We ran HISS on a (010) slab of Hg₂Zn₃S₄Se [#8] (7.9 Å thick layer) and found that its EA is 3.93 eV.

When a (100) slab of Rh-In-Sn compound Rh₂In₂Sn [#127] (7.1 Å thick layer) is calculated with vdW-DF-cx, the workfunction is 4.60 eV.

We ran r²SCAN on the C_N defect in strontium rhodium gold nitride Sr₂RhAuN [#123] (on 1 of 6 sublattice sites) and found that its length of lattice vector a is 5.388 Å, its c is 3.800 Å, its ⟨dNN⟩ (dopant site, 2-fold coordination) is 1.869 Å and its relative change in mean atomic volume is 0.809 %.

When the Ta_Zr defect in HfZrSbAs [#186] (on 1 of 8 sublattice sites) is calculated with HSE, the density of states within about 0.4 eV of the Fermi energy is 0.231 states/eV per atom.

We ran HISS on a (10-10) film of Y3Sb2Te (about 11 Å thick ({211} on the underlying cubic axes), with Lu for the outermost Y) and found that its theoretical band gap is 0.00 eV.

When the (100) surface of Ag2In2Sn [P4/mbm] (8.2 Å film) is calculated with GGA-PBEsol, the workfunction is 4.32 eV.

When a (110) slab of Ti-Rh compound Ti₂Rh [#139] (4.3 Å thick layer) is calculated with vdW-DF-cx (remark: doubtful: it includes the strain energy of another functional's geometry), the surface energy σ is 2.53 J/m2.

When GdCoSi3 [Fmm2] is calculated with r²SCAN, the density of states within about 0.4 eV of the Fermi energy is 0.303 states/eV per atom, the spin polarization around the Fermi energy is 1.92 %, the arithmetic mean of the Voigt and Reuss shear moduli is 79.27 GPa, the polycrystalline Young's modulus (Hill) is 197.5 GPa, the maximum site-projected spin moment is 7.050 μB and the polycrystalline Poisson's ratio ν (Hill average) is 0.246.

When the magnesium hafnium oxide MgHf₂O₅ [#63] is calculated with r²SCAN, the crystal density is 7.315 g/cc, the mean NN distance is 2.008 Å, the length of lattice vector a is 3.939 Å, the b lattice parameter is 10.26 Å, the c is 10.36 Å and the average distance from Hf to its 6 nearest neighbors is 2.082 Å.

When the (100) surface of SrTiN2 [P4/nmm] (9.6 Å film) is calculated with GGA-PBEsol, the ionization potential (IP) is 3.45 eV.

We ran r²SCAN+D3(BJ)-ATM on the Ti-Au-Zn compound TiAu₃Zn₂ [#123] and found that its average volume per atom is 16.0 Å³ per atom.

When a (100) slab of indium telluride In₂Te [#12] (12.9 Å thick layer) is calculated with r²SCAN (remark: doubtful: it includes the strain energy of another functional's geometry), the surface energy σ is 0.31 J/m2.

We ran rev-vdW-DF2 on the Rh-Ga compound Rh₃Ga [#59] and found that its density of states within about 0.2 eV of the Fermi energy is 0.917 states/eV per atom.

When the Mg_Zn defect in Cu₂ZnSnSe₃Te [#8] (on 1 of 4 sublattice sites) is calculated with HSE (remark: doubtful: it includes the strain energy of another functional's geometry), the substitution energy E_sub is -0.97 eV.

When the Ta-Nb-Ni-Al compound TaNbNi₂Al₄ [#8] is calculated with HSE, the theoretical band gap is 0.00 eV.

When Mg substituting for Cu in Cu2ZnGeTe4 [I-42m] (1 in 8) is calculated with HSE (remark: doubtful: it includes the strain energy of another functional's geometry), the substitution energy E_sub is -0.65 eV.

We ran HSE on a (112̄0) slab of zirconium niobium ruthenium carbide ZrNbRuC [#187] (6.2 Å thick layer) and found that its workfunction is 3.45 eV.

We ran GGA-PBEsol on the palladium platinum silicide PdPtSi₂ [#31] and found that its bulk modulus B0 is 184 GPa.

We ran TM on a thin film exposing the (110) face of In₂PSb (≈9-Å-thick layer) and found that its EA is 3.89 eV.

We ran HSE on the (001) surface of CaMgS2 [Cmcm] (13.7 Å film) and found that its mean NN distance is 2.538 Å, its geometric slab thickness excluding atomic radii is 11.19 Å and its minimum nearest-neighbour distance is 2.417 Å.

We ran OFR2 on the Ca_Sr defect in strontium platinum palladium arsenide SrPtPd₂As [#12] (on 1 of 6 sublattice sites) (remark: doubtful: it includes the strain energy of another functional's geometry) and found that its substitution energy E_sub is 0.04 eV.

We ran r²SCANh on the neutral Teᵢ defect in Cd₄SSe₂Te [#38] (32-atom simulation cell) and found that its theoretical largest spacing between adjacent energy levels near the Fermi level is 0.676 eV and its theoretical highest occupied to lowest unoccupied eigenvalue gap is 0.676 eV.

When BaRuTeO6 [P312] is calculated with HSE, the average volume per atom is 15.3 Å³ per atom.

When the Nb_Fe defect in Fe-Co-Ga compound FeCo₂Ga [#225] (on 1 of 8 sublattice sites) is calculated with PBEsol+DMFT, the largest screened d-shell local moment in the paramagnetic phase is 2.585 μB and the max. instantaneous d moment is 2.789 μB.

We ran WC on a (100) slab of Rb₄OBr₂ [#139] (8.1 Å thick layer) and found that its EA is 1.74 eV.

We ran HSE on the rubidium magnesium rhodium chloride RbMgRhCl₆ [#149] and found that its formation energy per atom is -1.55 eV per atom.

When the Cl_S defect in calcium silver tin sulfide CaAg₂SnS₄ [#121] (on 1 of 16 sublattice sites) is calculated with GGA-PBEsol, the theoretical largest spacing between adjacent energy levels near the Fermi level is 0.665 eV and the theoretical highest occupied to lowest unoccupied eigenvalue gap is 0.000 eV.

When a (110) slab of Mg-Mn-Au compound MgMnAu₂ [#225] (4.5 Å thick layer) is calculated with GGA-PBEsol, the density of states within about 0.2 eV of the Fermi energy is 0.614 states/eV per atom and the spin polarization around the Fermi energy is -45.25 %.

When Fe4Co3 [R-3m] is calculated with GGA-PBEsol (remark: without LO-TO splitting), the maximum zone-center phonon frequency (no LO-TO splitting) is 279 1/cm.

We ran HSE on the Cu-Ag-Au-Al compound Cu₂Ag₄Au₂Al [#8] and found that its average volume per atom is 16.1 Å³ per atom.

We ran mBEEF on the Pb_Al defect in CsCl-type PdAl (on 1 of 16 sublattice sites) and found that its substitution energy E_sub is 2.84 eV.

We ran HISS on a (010) slab of SbGaS₂Te [#9] (18.6 Å thick layer) and found that its theoretical minimum vertical band gap is 1.872 eV.